When SnIn2Se4 (R3m, No. 160) (R3m-type order, 30% pairs of dissimilar atoms) is calculated with rev-vdW-DF2, the density of states within about 0.4 eV of the Fermi level is 0.199 states/eV per atom and the energy relative to the R-3m order with 40% unlike pairs is -0.798 meV/atom.
When PtAl3 (P63/mmc) is calculated with PBEsol, the volume is 15.8 Å³ per atom.